When interstitial H near the interface of amorphous Al2O3 on β-Ga2O3(-201) (within amorphous Al2O3, 5.3 Å off interface 1, attached to 1 O in charge state q = +1, to 2 Al in charge state q = -1) is calculated with DFT-HSE06 (remark: one site in one model; shallow levels aren't counted), the stable charge across the gap of β-Ga2O3 is 1 e.